NiZn, (110) film, thickness ≈ 8 Å, Pt substituted for the outermost Zn / PBEsol / workfunction 5.5 eV